Calculated properties

MgZnO2 (Pmc2₁) with 3.12% Hf on the Zn site, 6.6×10²⁰ Hf atoms/cm³ (ordered alloy, periodic array of neutral dopants, at the undoped r2SCAN lattice, no spin-orbit coupling) was studied in DFT-r2SCAN (remark: not checked against measurements), where its centre of the Hf d level in the conduction band measured from the top of the valence band equals 5.96 eV, its E_min − E_VBM for the Hf d level in the conduction band equals 5.63 eV, its E_top − E_VBM for the Hf d level in the conduction band equals 6.45 eV, its electron occupancy of the resonant Hf d level in the CB equals 0.0 % and its Hf character of the Hf d level in the conduction band equals 39 %.